DFT results

olivine ferric orthophosphate (space group Pnma), absolute temperature 600 K by r²SCAN+U => frequency below which phonons contribute 50% of κL 70 cm⁻¹, frequency below which phonons contribute 90% of κL 193 cm⁻¹
K2CuAs (space group Cmcm) by r²SCAN+rVV10 => average on-site force constant of K 30 N/m, average on-site force constant of Cu 82 N/m, average on-site force constant of As 106 N/m